Simulation summary

According to PBEsol on r²SCAN geometries, the recoil ejection of SiCl from the surface of slab of Si(100)-(2×1) with the dimer atoms capped by one OH each along one side of the row and one H each along the other, and 0.8 OH per nm² subsequently exchanged for Cl (whole SiCl group kicked along the outward surface normal, 3 Si–Si bonds to the surface, group's Si atom 2.10 Å below the topmost atom, 1.18 nm² cell, 0 K) (remark: the same calculation in r2SCAN missed its lab check on differences between elements' cohesive energies) has a single-point removal energy of neutral SiCl with no geometry optimization of 6.34 eV.